Simulation summary

reaction CH3OH* + F* → CH3O* + HF* on the Mo(110) surface
functional: optB88-vdW//rev-vdW-DF2
remark: not checked against measurements
reaction energy for separately adsorbed reactants and products: 0.15 eV

rutile GeO2 (P4_2/mnm), B_O
functional: hybrid DFT (HSE06)
r_min(B–O), charge state q = +5: 1.46 Å
distance of the B atom from the lattice site, charge +5: 1.74 Å
r_min(B–O), charge state q = +3: 1.45 Å
distance of the B atom from the lattice site, charge +3: 1.94 Å
r_min(B–O), charge state q = +2: 1.45 Å
distance of the B atom from the lattice site, charge +2: 1.94 Å

reaction CH3NC(CH3)NC* + O* → CH2NC(CH3)NC* + OH* on the Ru(10-15) surface
functional: r2SCAN+rVV10//rev-vdW-DF2
remark: the same calculation in rev-vdW-DF2 missed its lab check
activation barrier from reactants adsorbed at infinite separation: 1.52 eV

H* on Pd(111), H areal density 1.7 nm⁻², minimum-energy site
functional: rev-vdW-DF2
remark: this method missed its lab check on pure metals
H binding energy on the surface relative to half a gas-phase H2 molecule (negative if exothermic): -0.57 eV

the reaction MoO(NH2)Cl3* → MoO(NH2)Cl2* + Cl* on Mo/N-terminated β-Mo2N(001)
functional: harmonic transition-state theory on rev-vdW-DF2
remark: this method missed its lab check on barriers
log₁₀ of the forward rate constant kf (s⁻¹) at 200 °C: 11.1
log₁₀ of the forward rate constant kf (s⁻¹) at 300 °C: 11.5
log₁₀ of the forward rate constant kf (s⁻¹) at 400 °C: 11.7
lg(k_rev/s⁻¹) at 300 °C, site-normalised, unit coverages: 3.8

Al(N(CH3)2)(C2H5)2/Al3Sc(111) (Al/Sc-terminated)
functional: rev-vdW-DF2
shortest Al(adsorbate)–Al(surface) bond length: 2.74 Å
shortest interfacial Al–Sc bond, adsorbate Al to surface Sc: 3.03 Å
shortest interfacial C–Sc bond, adsorbate C to surface Sc: 2.82 Å
shortest interfacial H–Sc bond, adsorbate H to surface Sc: 2.23 Å
shortest interfacial N–Al bond, adsorbate N to surface Al: 2.05 Å
largest Al-C bond length inside the adsorbate: 2.02 Å

clean GaN(11-20) surface, reaction In(CH3)3(g) → In(CH3)2* + CH3* (dissociative adsorption; In(CH3)2 goes to the N atom and CH3 to the Ga atom) at two bonded surface atoms (bare Ga and bare N), in-plane supercell area 1.14 nm²
functional: transition-state theory on ωB97M-V//r2SCAN+rVV10
remark: r2SCAN+rVV10 missed its lab check on barriers; a lower path may exist
log10 of the rate constant in s⁻¹ from the adsorbed state at 700 °C: 11.5
log10 of the rate constant in s⁻¹ from the adsorbed state at 900 °C: 11.9
log10 of the rate constant in s⁻¹ from the adsorbed state at 1100 °C: 12.1

reduced-density amorphous InGaZnO4 (ρ = 5.53 g cm⁻³), O atom (bonded to 2 In, 1 Ga and 1 Zn; 3.54 Å from the defect) at an O vacancy holding one H (charge +1; as H on metal; the missing O was bonded to 2 In and 1 Zn; nearest metals In at 1.9 Å, In at 2.0 Å, In at 3.2 Å, Zn at 3.4 Å and In at 3.4 Å)
functional: DFT (r2SCAN)
remark: not checked against measurements; a learned potential made the glass; includes a lasting rearrangement of the glass; without the cell's charged background, about 0.2 eV higher per unit of positive charge; with the core hole its sign may differ
initial-state chemical shift of the O 1s binding energy from its mean in the defect-free film: 0.38 eV
initial-state O 1s core-level binding energy shift relative to the same atom in the defect-free structure: -0.32 eV

the gas-phase dissociation SnMeI2⁻ → SnI2 + CH3⁻
functional: ωB97M-V//ωB97X-D3(BJ)
remark: not checked against measurements
ΔE_diss(0 K): 4.33 eV

BBr2BBr + Br channel of gas-phase B2Br4 dissociation, parent molecule: diboron tetrabromide
functional: ωB97M-V//ωB97X-D3(BJ)
remark: not checked against measurements
ΔE_diss(0 K): 3.82 eV

bare TiN(100), reaction [C4H9S]* + Ru(chd)(CO)3 → [C4H9S]Ru(chd)(CO)2* + CO (Ru(chd)(CO)3 = tricarbonyl(1,3-cyclohexadiene)ruthenium) at a full inhibitor layer of butanethiol (bound by BuSH → C4H9S* + ½ H2; 5.6 per nm²), less one molecule per cell,, 1.78 nm² cell, gas at 10 Pa
functional: transition-state theory on r2SCAN+rVV10
remark: not checked against measurements; a higher saddle may lie on the way; an unconfirmed saddle; other bonds change too; the reference layer relaxed to a lower form; with estimated vibrations
log10(net TOF / s⁻¹) at 150 °C, without competing reactions: -29.9
log10(net TOF / s⁻¹) at 250 °C, without competing reactions: -24.8
log10(net TOF / s⁻¹) at 350 °C, without competing reactions: -21.2

oxidative addition reaction Ru(CO)3 + HCl → RuHCl(CO)3 in the gas phase
functional: r2SCAN-D4//ωB97X-D3(BJ)
remark: the same calculation in ωB97M-V missed its lab check on transition metals' reaction enthalpies
heat of reaction ΔH at 298 K: -206.9 kJ/mol

aqueous conversion of [Ag(SO4)(H2O)3]⁻ (distorted tetrahedral, singlet, ligand bound by 1 sulfuryl O) to [Ag(SO4)(H2O)2]⁻ (T-shaped, singlet, ligand bound by 1 sulfuryl O), balanced by liquid water; ligand, in any protonation state: sulfate
functional: ωB97M-V/SMD//B3LYP-D4 with no outer waters
remark: not checked against measurements; a structure keeps a stray imaginary mode
Gibbs energy change under standard-state conditions at 25 °C: 0.1 kJ/mol

SiO2/4H-SiC stack with (0001) and (000-1) interfaces (model 2), Si atom (bonded to 4 C at 1.85 to 1.88 Å; 1.8 Å from the defect's centre; 1.4 Å into the 4H-SiC from the interface at the C face (000-1) of 4H-SiC) at a C dangling bond (backed by three Si) (charge 0; spin moment 1 μB; 1.0 Å into the 4H-SiC from the interface at the C face (000-1) of 4H-SiC) in a stack
functional: HSE06 ΔSCF
remark: atoms' shifts narrowly missed their lab check; one small model of the interface; the mean of any spin-split line; the frozen core made Si's shifts 12% too large in test molecules
Si 2p CLS vs. the same atom with the defect absent: -0.04 eV

PtSi (Pnma), free-standing 0.64 nm diameter [100] nanowire, 12 atoms per repeat, as Pt6Si6
functional: PBEsol + non-self-consistent spin-orbit coupling on rescaled r2SCAN geometries
remark: partly reconstructed from the ideal cut
electronic DOS per atom at the Fermi energy (smearing applied, Fermi energy in the bandgap): 0.0154 states/(eV atom)

gas-phase reaction SiCl3CH3 → SiCl2CH2 + HCl
functional: r2SCAN+rVV10//PBE0-D3(BJ)
ΔH_rxn at 298 K: 346.6 kJ/mol

one Mg interstitial in phosphorus-doped silica glass with one P per eight Si, in the 0 charge state, mean over the most stable site of each cell
functional: PBEsol on r2SCAN geometries
remark: not checked against measurements; the glass is a bond-switching model
formation energy with μ_Mg = E(bulk Mg): -1.26 eV
solution energy with a gas-phase Mg atom as reference: -2.98 eV

an isolated pair of neutral S and Bi atoms, lowest electronic state found, relative to the separate atoms
functional: scalar-relativistic LDA
remark: not checked against measurements; lacks spin-orbit coupling, which matters here
E_int at R = 1.6 Å: 9.693 eV
E_int at R = 1.8 Å: 0.574 eV
E_int at R = 2 Å: -3.244 eV
E_int at R = 2.2 Å: -4.469 eV

one fluorine atom introduced into the amorphous MoN structure, avg. across cells
functional: r2SCAN on a learned potential's geometries
remark: a learned potential made the glass; too high, as those sites weren't relaxed in DFT
median energy of its other sites above the most stable: 2.81 eV

the transition state in the aqueous oxidation of the Si-H bond of Si(GeH3)2(SiH3)-H (a cluster model of SiGe) by peracetic acid, 3 further explicit waters, etchant at 1 mol/L, one-step oxidation; at this point: Si-O forms, H-O forms, Si-H breaks, O-O breaks and H transfer
functional: B3LYP-D4/C-PCM
Si–H(leaving group) distance: 1.593 Å
magnitude of the imaginary frequency ν‡: 793 1/cm
length of the forming Si–O bond: 2.902 Å
attack angle relative to the bond to the leaving group: 10 °

layer of P adatoms on tetragonal MoSi2(110) with Mo/Si termination, slab cell with a surface area of 1.25 nm²
functional: rev-vdW-DF2
eΦ at an adsorbate coverage of 14.4 per nm²: 4.51 eV
layer-averaged Bader charge of the adsorbates at a surface density of 14.4 nm⁻²: -0.29 e
eΦ at an adsorbate coverage of 15.2 per nm²: 4.58 eV
layer-averaged Bader charge of the adsorbates at a surface density of 15.2 nm⁻²: -0.26 e

cleavage of the Si-O bond in the hydrogen silsesquioxane model cluster SiH2(OSiH3)-OSiH3 by aqueous OH⁻, 1 M etchant, 3 more waters treated explicitly, associative channel
functional: ωB97M-V/SMD//B3LYP-D4
remark: this method missed its lab check
gas-phase ΔEel part of the activation Gibbs energy at 25 °C: -79.8 kJ/mol
ΔΔG‡_solv (continuum model, 25 °C): 55.8 kJ/mol
ΔZPE‡ at 25 °C: 7.8 kJ/mol
thermal correction to ΔH‡ at 25 °C (ZPE not included): -3.1 kJ/mol
−TΔS‡ at 25 °C: 59.4 kJ/mol

silyl-transfer reaction Nb(CH3)3Cl2 + SiH4 → Nb(SiH3)(CH3)3Cl + HCl in the gas phase
functional: transition-state theory with Eckart tunneling on ωB97M-V//ωB97X-D3(BJ)
remark: not checked against measurements
log10 of the per-collision reaction probability at 100 °C in the high-pressure limit: -28.1
log10 of the per-collision reaction probability at 200 °C in the high-pressure limit: -22.9
log10 of the per-collision reaction probability at 300 °C in the high-pressure limit: -19.4
log10 of the per-collision reaction probability at 400 °C in the high-pressure limit: -16.9

isolated neutral Se–Ba atom pair, lowest-lying state found, rV(r)/(Z_1Z_2) in atomic units
functional: scalar-relativistic r2SCAN
remark: not checked against measurements
screening function at r = 1.3 Å: 0.00346
screening function at r = 1.4 Å: 0.00253
screening function at r = 1.5 Å: 0.00183
screening function at r = 1.6 Å: 0.00129
screening function at r = 1.8 Å: 0.000541
screening function at r = 2 Å: 7.95e-05